[r2SCAN+rVV10] TaGaOBr3Cl [P1, #1] (remark: doubtful: it includes the strain energy of another functional's geometry): ΔE_mix vs. C2 TaGaOCl4 and C2 TaGaOBr4 = 0.712 meV/atom
[PET-OMat-S+D3(BJ) (machine-learned potential)] In5P2As3 [I-4m2], (100) surface, 6.4 Å film: E_surf = 0.74 J/m^2
[r²SCAN] Nb5VW4 [P4/mmm, #123], (101) slab, 12.5 Å thick film: density of states within about 0.2 eV of the Fermi energy = 0.939 states/eV per atom
[rVV10] WMo4S8Se2 [Cm], Re substituting for Mo (site 3 of 4), 1 in 12 (remark: doubtful: it relaxed to a cell whose proportions differ from the given one's by over 8%): total magnetization of the cell = 0.434 μ_B, largest single-site spin moment (m_max) = 0.157 μ_B
[PBEsol] KScSeS [C2/m, #12]: polycrystalline transverse sound velocity = 2.971 km s⁻¹, ΘD (elastic) = 341.1 K
[r2SCAN+D3(BJ)] FrKCl2 [R-3m], (11-20) surface, 4.7 Å film: E_surf = 0.24 J/m^2
[HISS] Zr6PtGe2 [P31m, #157], neutral Pt-on-Ge antisite defect (Pt_Ge), periodic cell with 27 atoms: density of states within about 0.4 eV of the Fermi energy = 0.649 states/eV per atom
[AM05] Rb2NaMnF6, (100) thin film, thickness ≈ 12 Å: IP = 4.45 eV
[r²SCAN] HfTiN2O [I4mm], Ga substituting for Ti, 1 in 5: substitutional energy = 5.57 eV
[OFR2] VW2GeSi5 [I4mm], neutral Si-on-Ge antisite, 36-atom cell: density of states within about 0.4 eV of the Fermi energy = 0.259 states/eV per atom
[HSE06] Ru3Ga [P63/mmc, #194]: cell volume per atom = 13.5 A^3/atom
[MACE-MPA-0+D3(BJ) (machine-learned potential)] Rb2SnAs2 [Ibam, #72], Ge-for-As substitution (Ge_As), 1 in every 12 substituted: substitutional energy = 0.96 eV
[HSE06+D3] Sn3S4Se2 [R3], sheet, 3 layers (remark: doubtful): conduction band minimum below the vacuum level = 4.83 eV
[SCAN+rVV10] Cr5Ge3C [P63/mcm, #193] (remark: doubtful: it includes the strain energy of another functional's geometry): formation energy from the elements = 0.03 eV atom⁻¹
[MS-PBEl] Ag3BiTe4 [C2/m, #12], Sb-for-Te substitution (Sb_Te) (next to 4 Ag and 2 Bi), 1 in every 12 substituted (remark: doubtful: it includes the strain energy of another functional's geometry): substitutional energy = 0.43 eV
[PBEsol] La3YSc4Pt8 [I4/mmm, #139] (remark: doubtful): ΔE_mix vs. P4/mmm YScPt2 and P4/mmm LaScPt2 = 6.389 meV/atom
[PBEsol] MgYRh4Sb2 [R-3m]: calculated bandgap energy = 0.00 eV
[SOGGA] Cs3HSe2O8 [C2/m], K substituting for Cs (9-fold site), 1 in 6 (remark: doubtful: it includes the strain energy of another functional's geometry): substitutional energy = 0.29 eV
[HISS] CuMoO4-III [P-1], Zn substituting for Cu, 1 in 4 (remark: not the ground state): calculated widest gap in the density of states around EF = 3.604 eV, calculated HOMO-LUMO energy gap ΔEHL = 3.604 eV, total magnetization of the cell = 3 μ_B, largest single-site spin moment (m_max) = 0.808 μ_B
[HSE06] alpha-osmium tetraphosphide: calculated widest gap in the density of states around EF = 1.320 eV, calculated HOMO-LUMO energy gap ΔEHL = 1.320 eV; vs measured: band gap 0.4 eV (r, CdP4 type, powder, 300 to 500 K, thermal gap, twice the resistivity activation energy, resistivity vs temperature)
[MACE-MPA-0 (machine-learned potential)] Sc6CuTe2 [P-62m]: formation energy from the elements = -0.62 eV atom⁻¹
[PBEsol] Fe3Te8 [R-3], Mn substituting for Fe, 1 in 9: density of states within about 0.4 eV of the Fermi energy = 0.734 states/eV per atom, total magnetization of the cell = 6.138 μ_B, largest single-site spin moment (m_max) = 2.487 μ_B
[v2-sregTM] NaLiC2N2 [Pmc21, #26] (remark: doubtful): electron effective mass m* = 1.87 m_0
[r2SCAN+rVV10] L12 PtNi3: density of states within about 0.4 eV of the Fermi energy = 1.139 states/eV per atom, spin polarisation in the vicinity of the Fermi level = -72.09 %, largest single-site spin moment (m_max) = 0.882 μ_B
[HSE06] KSn2Se4 [P1, #1], Br-for-Se substitution (Br_Se) (site 2 of 5), 1 in every 16 substituted: calculated widest gap in the density of states around EF = 1.033 eV, calculated HOMO-LUMO energy gap ΔEHL = 0.000 eV
[PBEsol] RuIrCo4 [Amm2, #38], (010) slab, 6.5 Å thick film: avg. NN distance rNN = 2.400 Å, extent of the slab's atomic coordinates along the surface normal = 5.168 Å, shortest nearest-neighbor distance = 2.322 Å
[PBEsol] ZnInF6 [R-3], (11-20) surface, 7.9 Å film: E_surf = 0.47 J/m^2
[SevenNet-0 (machine-learned potential)] wurtzite-derived zinc silicon nitride, Fe-for-Si substitution (Fe_Si), 1 in every 8 substituted: substitutional energy = 4.74 eV
[HISS] HfTi4NbN6 [P4mm, #99]: density of states within about 0.4 eV of the Fermi energy = 0.314 states/eV per atom
[DD-r2SCANH] Sn3GeO8 [Cm, #8], neutral O self-interstitial (O_i), periodic cell with 36 atoms: calculated widest gap in the density of states around EF = 5.262 eV, calculated HOMO-LUMO energy gap ΔEHL = 5.262 eV
[HSEsol] M-type gadolinium tantalate: calculated bandgap energy = 5.61 eV
[PET-OMAD-S (machine-learned potential)] TlSe-type InGaSe2: formation energy from the elements = -0.49 eV atom⁻¹